Calculated properties

Pd2Al3 (P-3m1), free-standing 3.1 nm thick (0001) film, 30 atomic layers, both faces Al-terminated and cut 1.02 Å above the next Pd layer, 300 K, current along [11-20]
functional: RPBE on rescaled r²SCAN geometries
remark: not checked against measurements
width-normalized ballistic conductance at ΔEF = -0.2 eV: 22.7 G₀/nm
width-normalized ballistic conductance at ΔEF = -0.1 eV: 22.9 G₀/nm
width-normalized ballistic conductance at ΔEF = +0.1 eV: 20.2 G₀/nm
width-normalized ballistic conductance at ΔEF = +0.2 eV: 20.2 G₀/nm

cubic Ir (#225), free-standing 3.95 nm thick (110) film, conduction along [001] at 300 K, 29 atomic planes thick
functional: PBEsol on rescaled r²SCAN geometries
remark: not checked against measurements; a lower magnetic state may have been missed
width-normalized ballistic conductance at ΔEF = -0.2 eV: 62.7 G₀/nm
width-normalized ballistic conductance at ΔEF = -0.1 eV: 66.4 G₀/nm
width-normalized ballistic conductance at ΔEF = +0.1 eV: 70.3 G₀/nm
width-normalized ballistic conductance at ΔEF = +0.2 eV: 72.4 G₀/nm

tetragonal NbAs (#109), free-standing 1.73 nm thick (100) film, conduction along [001] at 300 K, 10 atomic planes thick
functional: PBEsol on rescaled r²SCAN geometries
remark: not checked against measurements; functionals differ widely on its moments; very sensitive to the Fermi level
width-normalised Sharvin conductance GSh/W: 2.48 G₀/nm
ballistic conductance normalised to cross-sectional area: 0.112 ×10¹⁵ S/m²
ballistic conductance per area normalized to the bulk value: 5.03
electrical conductivity normalized to the bulk value for the same constant relaxation time: 3.45

tetragonal TiAl3 (#139), free-standing 1.83 nm thick (112) film, D0_22, 8 atomic layers thick, T = 300 K, transport along [11-1]
functional: r2SCAN
remark: not checked against measurements; magnetic here, unlike the bulk, perhaps spuriously; functionals differ widely on its moments
width-normalised Sharvin conductance GSh/W: 8.27 G₀/nm
ballistic conductance normalised to cross-sectional area: 0.351 ×10¹⁵ S/m²
ballistic conductance per area normalized to the bulk value: 0.680
electrical conductivity normalized to the bulk value for the same constant relaxation time: 0.432
majority-spin fraction of the ballistic conductance: 52 %

trigonal Ta2N (#164), free-standing 1.47 nm thick (0001) film, 9-atomic-layer slab, both surfaces Ta-terminated, unrelaxed spacing of 1.26 Å to the subsurface N layer, T = 300 K, transport along [1-100]
functional: PBEsol on rescaled r²SCAN geometries
remark: not checked against measurements
width-normalised Sharvin conductance GSh/W: 10.2 G₀/nm
ballistic conductance normalised to cross-sectional area: 0.543 ×10¹⁵ S/m²
ballistic conductance per area normalized to the bulk value: 0.778
electrical conductivity normalized to the bulk value for the same constant relaxation time: 0.570

cubic OsSi (#221), free-standing 0.42 nm thick (111) film, conduction along [1-21] at 300 K, 5 layers of atoms, each face ending in silicon
functional: PBEsol + non-self-consistent spin-orbit coupling on rescaled r²SCAN geometries
remark: not checked against measurements
width-normalized ballistic conductance at ΔEF = -0.2 eV: 3.18 G₀/nm
width-normalized ballistic conductance at ΔEF = -0.1 eV: 3.90 G₀/nm
width-normalized ballistic conductance at ΔEF = +0.1 eV: 4.08 G₀/nm
width-normalized ballistic conductance at ΔEF = +0.2 eV: 3.50 G₀/nm

hexagonal Ti (#194), free-standing 0.76 nm thick (10-10) film, conduction along [1-210] at 300 K, 6 layers of atoms, each face ending in Ti and cut 0.85 Å above the layer beneath
functional: r2SCAN
remark: not checked against measurements; a lower magnetic state may have been missed; the relaxation wasn't fully converged; magnetic here, unlike the bulk, perhaps spuriously; functionals differ widely on its moments
width-normalised Sharvin conductance GSh/W: 5.20 G₀/nm
ballistic conductance normalised to cross-sectional area: 0.529 ×10¹⁵ S/m²
ballistic conductance per area normalized to the bulk value: 0.864
electrical conductivity normalized to the bulk value for the same constant relaxation time: 0.738
majority-spin fraction of the ballistic conductance: 68 %

orthorhombic TiSi (#62), free-standing 1.75 nm thick (001) film, 28 atomic layers thick, each surface Si/Ti-terminated and cut 1.13 Å above the underlying Si/Ti layer, T = 300 K, current in the [010] direction
functional: r2SCAN
remark: not checked against measurements
width-normalised Sharvin conductance GSh/W: 5.34 G₀/nm
ballistic conductance normalised to cross-sectional area: 0.237 ×10¹⁵ S/m²
ballistic conductance per area normalized to the bulk value: 0.943
electrical conductivity normalized to the bulk value for the same constant relaxation time: 0.628

Co (P63/mmc), free-standing 1.19 nm thick (0001) film, 6 atomic layers, with 9.6 Cl atoms/nm² adsorbed in an ordered layer on the top face, 300 K, current along [11-20]
functional: RPBE on rescaled PBEsol geometries
remark: not checked against measurements; the adsorbed atoms are so close that they probably repel and overlap
width-normalised Sharvin conductance GSh/W: 13.7 G₀/nm
ballistic conductance normalised to cross-sectional area: 0.873 ×10¹⁵ S/m²
ballistic conductance per area normalized to the bulk value: 0.819
electrical conductivity normalized to the bulk value for the same constant relaxation time: 0.732
majority-spin fraction of the ballistic conductance: 44 %

orthorhombic NiSi (#62), free-standing 1.11 nm thick (001) film, conduction along [100] at 300 K, slab of 16 atomic layers cleaved to leave Si 0.59 Å above the underlying Ni plane on each face, ordered array of 5.9 Cl adatoms per nm² on the upper face
functional: PBEsol on rescaled r²SCAN geometries
remark: not checked against measurements
width-normalised Sharvin conductance GSh/W: 6.58 G₀/nm
ballistic conductance normalised to cross-sectional area: 0.458 ×10¹⁵ S/m²
ballistic conductance per area normalized to the bulk value: 0.701
electrical conductivity normalized to the bulk value for the same constant relaxation time: 0.418
ballistic conductance normalized to the clean-film value in the same crystallographic direction: 1.03

Ag (Fm-3m), free-standing 0.71 nm thick (111) film, 3 atomic layers, with 6.9 N atoms/nm² adsorbed in an ordered layer on the top face, 300 K, current along [10-1]
functional: r2SCAN
remark: not checked against measurements; magnetic here, unlike the bulk, perhaps spuriously; the adsorbed layer is unstable against desorbing as molecules
width-normalised Sharvin conductance GSh/W: 3.80 G₀/nm
ballistic conductance normalised to cross-sectional area: 0.414 ×10¹⁵ S/m²
ballistic conductance per area normalized to the bulk value: 0.457
electrical conductivity normalized to the bulk value for the same constant relaxation time: 0.259
fraction of the ballistic conductance carried by the more conductive spin channel: 56 %
ballistic conductance normalized to the clean-film value in the same crystallographic direction: 0.434

hexagonal Os (#194), free-standing 1.08 nm thick (0001) film, slab of 5 atomic layers, ordered H adlayer (7.7 atoms/nm²) on the top surface, 300 K, transport along [11-20]
functional: RPBE on rescaled r²SCAN geometries
remark: not checked against measurements
width-normalized ballistic conductance at ΔEF = -0.2 eV: 16.3 G₀/nm
width-normalized ballistic conductance at ΔEF = -0.1 eV: 17.7 G₀/nm
width-normalized ballistic conductance at ΔEF = +0.1 eV: 18.2 G₀/nm
width-normalized ballistic conductance at ΔEF = +0.2 eV: 18.6 G₀/nm

tetragonal Pt2Si (#139), free-standing 1.89 nm thick (001) film, conduction along [010] at 300 K, 13 layers of atoms, each face ending in silicon
functional: r2SCAN
remark: not checked against measurements
width-normalized ballistic conductance at ΔEF = -0.2 eV: 10.4 G₀/nm
width-normalized ballistic conductance at ΔEF = -0.1 eV: 9.89 G₀/nm
width-normalized ballistic conductance at ΔEF = +0.1 eV: 10.1 G₀/nm
width-normalized ballistic conductance at ΔEF = +0.2 eV: 9.82 G₀/nm

hexagonal TaN (#187), free-standing 3.03 nm thick (0001) film, conduction along [11-20] at 300 K, 21 layers of atoms, each face ending in tantalum
functional: RPBE on rescaled r²SCAN geometries
remark: not checked against measurements; functionals differ widely on its moments
width-normalised Sharvin conductance GSh/W: 9.52 G₀/nm
ballistic conductance normalised to cross-sectional area: 0.241 ×10¹⁵ S/m²
ballistic conductance per area normalized to the bulk value: 5.84
electrical conductivity normalized to the bulk value for the same constant relaxation time: 5.14

hexagonal NbSi2 (#180), free-standing 1.13 nm thick (10-11) film, 29-layer slab, Si-terminated on both sides, outermost Si–Si interlayer spacing 0.67 Å before relaxation, transport along [1-210] at 300 K
functional: r2SCAN
remark: not checked against measurements; partly reconstructed from the ideal cut
width-normalised Sharvin conductance GSh/W: 2.21 G₀/nm
ballistic conductance normalised to cross-sectional area: 0.151 ×10¹⁵ S/m²
ballistic conductance per area normalized to the bulk value: 0.422
electrical conductivity normalized to the bulk value for the same constant relaxation time: 0.209

cubic HfN (#225), free-standing 0.68 nm thick (100) film, conduction along [011] at 300 K, 3 atomic planes thick
functional: r2SCAN
remark: not checked against measurements
width-normalised Sharvin conductance GSh/W: 8.06 G₀/nm
ballistic conductance normalised to cross-sectional area: 0.924 ×10¹⁵ S/m²
ballistic conductance per area normalized to the bulk value: 0.801
electrical conductivity normalized to the bulk value for the same constant relaxation time: 0.671